First-principles data

NdRh3B (space group Pm-3m) | r2SCAN | ρ: 10.18 g cm⁻³ | formation energy ΔEcp relative to the most competing phases: -53 meV atom⁻¹ | DOS(EF): 0.52 per eV per atom
LiMnRhGa (space group F-43m) | r2SCAN | ρ: 7.14 g cm⁻³ | formation energy ΔEcp relative to the most competing phases: -21 meV atom⁻¹ | cohesive energy (E_coh): 3.78 eV/atom | DOS(EF): 0.30 per eV per atom
monoclinic La1 O6 Ta1 Ti1 (space group C2) | PBE | ρ: 6.34 g cm⁻³ | formation energy ΔEcp relative to the most competing phases: 8 meV atom⁻¹ | cohesive energy (E_coh): 7.22 eV/atom
SrLa2Mg2Sn3 (space group P4/mmm) | r2SCAN | ρ: 5.02 g cm⁻³ | formation energy ΔEcp relative to the most competing phases: 125 meV atom⁻¹ | cohesive energy (E_coh): 3.48 eV/atom | DOS(EF): 0.81 per eV per atom